r2SCAN+D4 gives the (11-20) NaO surface (P63/mmc, no. 194) (7.4 Å film) an electron affinity of 0.83 eV.
r²SCAN predicts that a Va_Al (q = 0) center (site 2 of 2) in Ga4Al3P7 (Imm2, no. 44) (28-atom cell) has a mean outward shift of the defect site's first shell of neighbours of -0.044 Å and a largest shift of a host atom of 0.068 Å.